DFT results

La2NiSnO6 in P21/c, +1% biaxial strain in the (001) plane; r2SCANh; largest on-site spin moment 1.710 Bohr magnetons
RuCuAl in F-43m; LDA; volume per atom 14 A^3/atom
monoclinic ZrPtP2Cl2 in Pm; PBE+D3(BJ); lattice constant a 4.450 Å; cell parameter along the b axis 3.933 Å; cell length c 7.132 Å; density 5.584 g/cm3; avg. NN distance r_NN 2.390 Å; lattice angle β of the conventional cell 93.10 deg
BeCu3O4 in P3m1; GGA-PBEsol; ΔH_f -1.0 eV atom⁻¹
ZrSn3C4 in P-43m, +1.5% uniaxial strain along [001]; r²SCAN; lowest optical phonon frequency at Γ (imaginary shown as negative) 130.9 cm⁻¹; relative permittivity ε_r (electronic contribution, averaged over directions) 10.18
AlB2-type YB2 in P6/mmm, +0.8% biaxial strain in the (0001) plane; PET-OMat-S (machine-learned potential); energy difference ΔE with respect to the unstrained lattice 1.632 meV per atom; ⟨σ_∥⟩ (tension positive) 2.597 GPa
monoclinic HfPtS4 in C2/m; PBE+D3(BJ); average nearest-neighbor distance at the 6-coordinate Hf site 2.531 Å
tetragonal TiSiGeNbO8 in I-4m2; MACE-MPA-0 (machine-learned potential); lowest optical phonon frequency at Γ (imaginary shown as negative) 140.1 cm⁻¹